DFT results

With ωB97M-V//PBE0-D3(BJ), we obtain for the gas-phase reaction Sb(OMe)3 → SbH(OMe)2 + HCHO (remark: not checked against measurements) a reaction enthalpy at 298 K of 140.8 kJ/mol, a Gibbs energy of reaction at 298 K and 1 bar of 97 kJ/mol, a Gibbs energy of reaction at 500 K and 1 bar of 65 kJ/mol and a Gibbs energy of reaction at 700 K and 1 bar of 34 kJ/mol.

Calculations on the gas-phase protolysis NiCl2 + HCOOH → Ni(HCOO)Cl + HCl with PW6B95-D3(BJ)//ωB97X-D3(BJ) (remark: the same calculation in ωB97M-V missed its lab check on transition metals' reaction enthalpies) yield a reaction enthalpy at 298 K of 4.7 kJ/mol.

Calculations on the gas-phase reaction Si2H6 → 2 SiH3 with ωB97M-V//PBE0-D3(BJ) (remark: not checked against measurements) yield a reaction enthalpy at 298 K of 323.8 kJ/mol.

Calculations on the gas-phase reaction MoOF3 → MoF3 + O with ωB97M(2)//PBE0-D3(BJ) (remark: not checked against measurements) yield a reaction enthalpy at 298 K of 602.0 kJ/mol.

With PW6B95-D3(BJ)//ωB97X-D3(BJ), we obtain for the gas-phase reaction HfCp2Cl2 + Si(O)(OSiH3)2 → Hf(OSiCl(OSiH3)2)Cp2Cl (second reactant: a molecular model of a silanone, which is an Si=O; surface modeled: silica) (remark: not checked against measurements) a reaction enthalpy at 298 K of -288.0 kJ/mol.

Calculations on the gas-phase ligand exchange Mo(CH2CHCH2)Cp(CO)2 + BH3 → MoHCp(CO)2 + BH2CH2CHCH2 with PW6B95-D3(BJ)//ωB97X-D3(BJ) (remark: not checked against measurements) yield a reaction enthalpy at 298 K of 124.3 kJ/mol.

Calculations on the gas-phase reaction Ba(NEtMe)2 → Ba(NHMe)(NEtMe) + C2H4 with ωB97M-V//PBE0-D3(BJ) (remark: not checked against measurements) yield a reaction enthalpy at 298 K of 83.5 kJ/mol, a Gibbs energy of reaction at 298 K and 1 bar of 33 kJ/mol, a Gibbs energy of reaction at 500 K and 1 bar of -2 kJ/mol and a Gibbs energy of reaction at 700 K and 1 bar of -37 kJ/mol.

With r2SCAN+rVV10//PBE0-D3(BJ), we obtain for the gas-phase reaction CH2CHC(O)CHCHCCH → CHCCHCHCO + CH2CH (remark: not checked against measurements) a reaction enthalpy at 298 K of 328.8 kJ/mol.